At the r2SCAN meta-GGA level, rhombohedral In₅Sn in R32, no. 155 shows an electronic density of states near the Fermi level (within about 0.2 eV) of 0.476 states/eV per atom.
At the MEAM (force field) level, monoclinic NiFe in Cm, no. 8 ((001)-plane biaxial strain: -1%) shows a ΔE vs. the undeformed cell of 1.762 meV atom⁻¹ and an average in-plane normal stress (+ tensile, − compressive) of -2.469 GPa.